Calculations on a V_O–2H complex near the Al2O3/Ga-terminated GaAs(001) interface (0.1 Å into the amorphous Al2O3 from interface 1, the upper cation-terminated (001) face of GaAs against Al2O3) with r2SCAN (remark: one site in one model; includes a wider rearrangement of the stack; a lower structure may be missing; the passivant doesn't stay bonded at the defect; not checked against measurements) yield a binding energy (positive if bound) relative to 2 separate atoms of interstitial H 5.5 Å into the amorphous Al2O3 (Fermi level at the VBM of GaAs) of -0.35 eV.